First-principles data

Na<sub>2</sub>La<sub>2</sub>Si<sub>3</sub>O<sub>10</sub> [I4/mmm, tetragonal] (-0.8% biaxial strain in the (001) plane) was studied in DFT (r2SCAN), where its hole mass (harmonic mean over directions) equals 1.267 m_e, its energy relative to the unstrained cell equals 1.643 meV/atom and its mean in-plane stress, positive in tension equals -3.121 GPa. ordered AlP<sub>0.375</sub>As<sub>0.625</sub> [P2, monoclinic] was studied in DFT (PBEsol), where its hole mass (harmonic mean over directions) equals 0.276 m_e. Within DFT (PBE), ordered K<sub>0.5</sub>Li<sub>0.5</sub>TaO<sub>3</sub> [R3, rhombohedral] (+2.4% biaxial strain in the (0001) plane, other dimensions held) is found to have a hole mass (harmonic mean over directions) of 1.673 m_e, an energy relative to the unstrained cell of 15.55 meV/atom and a mean in-plane stress, positive in tension of 7.828 GPa. silicon dioxide [Cmcm, orthorhombic] was studied in DFT (PBEsol) (remark: doubtful), where its hole mass (harmonic mean over directions) equals 1.935 m_e. SnZrS<sub>4</sub> [P-3m1, trigonal] was studied in DFT (LDA), where its hole mass (harmonic mean over directions) equals 0.644 m_e. Within LDA (VWN), ZrPtS<sub>4</sub> [P3m1, trigonal] (remark: doubtful: the gap is so narrow that the bands may be inverted) is found to have a hole mass (harmonic mean over directions) of 1.155 m_e. ordered Mg<sub>0.5</sub>Zn<sub>0.5</sub>ZrO<sub>3</sub> [Cm, monoclinic] was studied in rSCAN (remark: doubtful), where its hole mass (harmonic mean over directions) equals 4.636 m_e. zirconium oxide [Pbcn, orthorhombic] was studied in SCAN, where its hole mass (harmonic mean over directions) equals 2.037 m_e. Zn2GaAl3O8 [R-3m] was studied in DFT (PBEsol) (remark: doubtful), where its hole mass (harmonic mean over directions) equals 0.818 m_e. Within PBE+D3(BJ), CuSn3O4 [Fmm2] (remark: doubtful) is found to have a hole mass (harmonic mean over directions) of 1.256 m_e. Within PBE+D3(BJ), MoSeTe [P-3m1, trigonal] is found to have a hole mass (harmonic mean over directions) of 1.113 m_e. Within PBE+U, Ta<sub>3</sub>SbO<sub>10</sub> [Pmm2, orthorhombic] is found to have a hole mass (harmonic mean over directions) of 2.033 m_e. ordered K<sub>0.5</sub>Li<sub>0.5</sub>NbO<sub>3</sub> [C2, monoclinic] (+2.4% biaxial strain in the (001) plane, other dimensions held) was studied in DFT (r2SCAN) (remark: doubtful), where its hole mass (harmonic mean over directions) equals 2.020 m_e. BaPbHf<sub>2</sub>O<sub>6</sub> [Pmm2, orthorhombic] (+2.4% uniaxial strain along [001], other dimensions held) was studied in DFT (PBEsol) (remark: doubtful), where its hole mass (harmonic mean over directions) equals 1.538 m_e. ordered In<sub>0.25</sub>Al<sub>0.75</sub>P<sub>0.5</sub>As<sub>0.5</sub> [Pmm2, orthorhombic] (+1.6% uniaxial strain along [100], other dimensions held) was studied in DFT (r2SCAN), where its hole mass (harmonic mean over directions) equals 0.282 m_e, its energy relative to the unstrained cell equals 2.595 meV/atom and its uniaxial stress, positive in tension equals 2.253 GPa. Within DFT (r2SCAN), La<sub>3</sub>ScO<sub>6</sub> [R3, rhombohedral] is found to have a hole mass (harmonic mean over directions) of 1.624 m_e.